Simulation summary

Q: What does DFT (LDA) give for a sheet of NiO2 (R-3m) (3 layers)?
A: The effective mass of electrons is 0.85 m_0.

Q: What does HISS give for BaCaTi2O6 (#25)?
A: The effective mass of electrons is 0.71 m_0.

Q: What does HSE12s give for a sheet of Mo2S3Te (C2/m) (3 layers) (remark: doubtful)?
A: The effective mass of electrons is 0.59 m_0.

Q: What does DFT (LDA) give for Ga5AlP4As2 (#8)?
A: The effective mass of electrons is 0.11 m_0.

Q: What does vdW-DF-C09 give for Mn2GeBr6 (#12) (remark: doubtful: differences from other cells or methods may come from unequal k-meshes, smearings or other settings)?
A: The effective mass of electrons is 1.66 m_0.

Task: estimate the WC result for AlGaBi2V4O16 (#1) (remark: doubtful).
Answer: effective mass of electrons 2.09 m_0

Task: estimate the mBEEF result for BaSn2Te3 (#164).
Answer: effective mass of electrons 0.21 m_0

Task: estimate the DFT (LDA) result for Na2LaSbTe4 (#10) (remark: doubtful).
Answer: effective mass of electrons 0.22 m_0

Q: What does r2SCAN+D3(BJ) give for K2YO6I (Fm-3m)?
A: The effective mass of electrons is 0.55 m_0.

Task: estimate the DFT (r2SCAN) result for BaTlSb (#186).
Answer: effective mass of electrons 0.29 m_0

Task: estimate the N12 result for Cd6Se5Te (#157).
Answer: effective mass of electrons 0.06 m_0

Q: What does rev-vdW-DF2 give for Ca3PbMo2O10 (#25) (remark: doubtful)?
A: The effective mass of electrons is 1.81 m_0.